Calculated properties

According to r2SCAN meta-GGA, a Zn atom (bonded to 4 O; 2.85 Å from the defect) at an O vacancy with one H 2.2 Å away (charge -1; as H on metal; the missing O was bonded to 1 In and 3 Zn; the metals nearest to the vacant site are Zn at 1.6 Å, In at 1.9 Å, Zn at 2.1 Å, Zn at 2.2 Å and Zn at 3.2 Å) in amorphous In-Zn-O with In:Zn = 1:3 (remark: such values missed their lab check; a learned potential made the glass; the structure isn't a minimum in HSE06; it may ionize in a larger cell; metals trap two of the electrons, and in HSE06 such forms are almost never as stable as charge +1) has a C_Q (e²qQ/h) of ⁶⁷Zn of 28.9 MHz and an asymmetry η_Q of the quadrupole coupling tensor of 0.73.